WMoSSe3 (space group P21/m), at 0.5 GPa by HSE06@PBE => theoretical min. direct gap 1.685 eV